FrCsS (P4/nmm); rev-vdW-DF2; volume 45.3 Å³/atom
HgZn8(OH)Se8Cl (P21/m); HSE06+D3; volume 21.1 Å³/atom
Cu$_{11}$Hg$_{6}$CdSn$_{5}$BTe$_{24}$ (P1); HSEsol; volume 28.9 Å³/atom
KSr7Ir4Ta4O24 (P1); r2SCAN meta-GGA; volume 12.6 Å³/atom